HSE06 gives InSc2S (space group R-3m) a cell volume per atom of 21 Å^3/atom.
PBEsol+U predicts that SnMnTl2Te4 (space group I-42m) (+2% biaxial strain in the (001) plane) has a magnetic moment of 0.0 μB/atom.
LDA predicts that TiFeO3 (space group R3c) has a magnetic moment of 0.8 μB/atom.
r2SCAN gives SnPb2SeTe2 (space group Immm) (remark: doubtful) a hole effective mass (harmonic mean over directions) of 0.084 m₀.
PBEsol gives LaNbO4 (space group I41/amd) (on the lattice of LuNbO4) an average electron effective mass of 1.03 m₀.
PBEsol gives Pd3HfTe2Se6 (space group P1) (on the lattice of PtPd3Te2Se6) a D(E) averaged from about 0.4 eV below to about 0.4 eV above E_F of 0.387 states/eV per atom.
SCAN gives LaLiCdAs2 (space group P3m1) (-1.5% biaxial strain in the (0001) plane) a hole effective mass (harmonic mean over directions) of 0.252 m₀.
LDA gives CuKF6 (space group R-3) a formation energy of -1.8 eV per atom.
GW (G0W0 from HSE06) predicts that Cs2TaOBr5 (space group I4mm) has a calculated direct band gap of 4.956 eV.
mBJ predicts that ZrSeTe (space group I212121) (+1% uniaxial strain along [010]) has a lowest photon energy hν with α ≥ 10 μm⁻¹ of 2.012 eV, a reflectivity at 589 nm of 30.20 %, an index of refraction at 589 nm of 3.347, an optical extinction coefficient at a wavelength of 589 nm of 0.532, an index of refraction at 193 nm of 1.268 and an optical extinction coefficient at a wavelength of 193 nm of 1.193.
HSE06 gives CuCsBr2I (space group I4/mmm) (remark: doubtful) a calculated direct band gap of 0.717 eV.
r2SCAN predicts that K3TeO3F3 (space group R3) (-1.5% biaxial strain in the (0001) plane) has an average electron effective mass of 0.76 m₀.
PBEsol predicts that Na2BeGeO4 (space group I-4) has an elastic constant C33 of 84.56 GPa, an elastic constant C44 of 66.13 GPa, a VRH Poisson's ratio of 0.282, a polycrystalline P-wave velocity of 6.372 km s⁻¹, an isotropic aggregate V_S of 3.510 km s⁻¹ and a Debye temperature Θ_D from the average sound velocity of 520.4 K.
PBEsol gives NiV3N (space group Pm-3m) (on the lattice of V3PtN) a bulk modulus of 205 GPa.
AM05 predicts that ordered Ta1.5Nb0.5WAg (space group Pmm2) (at 12 GPa) has a calculated E_gap of 0.0 eV.
SevenNet-0 (machine-learned potential) gives Ni3Hf3Ge2Si (space group P-62m) (+1.2% biaxial strain in the (10-10) plane) an E_strained − E_unstrained of 2.405 meV/atom and a ⟨σ_∥⟩ (tension positive) of 2.148 GPa.
r2SCAN predicts that Ti10B5CSi4 (space group Pm) (-0.5% uniaxial strain along [100]) has a D(E) averaged from about 0.4 eV below to about 0.4 eV above E_F of 0.436 states/eV per atom, an E_strained − E_unstrained of 0.239 meV/atom and a uniaxial stress σ (positive in tension) of -0.842 GPa.
rev-vdW-DF2 gives HgP2 (space group R3m) a cell volume per atom of 23 Å^3/atom.
r2SCAN predicts that Sr2Ca2Sb2S (space group I4/mmm) (+6.75% shear strain between [001] and [110]) has a hole effective mass (harmonic mean over directions) of 0.369 m₀, an E_strained − E_unstrained of 9.378 meV/atom and a shear stress τ of 1.343 GPa.
r2SCAN predicts that ZnSiO3 (zinc metasilicate) (space group Pnma) has a calculated density of 5.673 g/cm^3, an average nearest-neighbor distance of 1.832 Å, a lattice parameter along the a axis of 4.915 Å, a cell length b of 6.993 Å, a c of 4.819 Å and a mean bond length between the Si site and its 6 nearest neighbours of 1.802 Å. In the lab, ZnSiO3 (amorphous) shows a density of 3.86 g/cm³ (glass).
r2SCAN gives In2ZnNb3 (space group P4/mmm) (at 3 GPa) a cell volume per atom of 18 Å^3/atom.
HSEsol gives Y4Ni2ZnGa (space group R-3m) a calculated E_gap of 0.0 eV.
r2SCAN predicts that Au2CdGeSe2Te2 (space group Fmm2) (on the lattice of Ag2CdGeSe2Te2) has a D(E) averaged from about 0.2 eV below to about 0.2 eV above E_F of 0.079 states/eV per atom.
PBEsol+SOC gives CeBr3 (space group P63/m) a maximum atom-resolved spin moment of 0.925 μ_B and a maximum on-site orbital magnetic moment (absolute value) of 0.870 μ_B.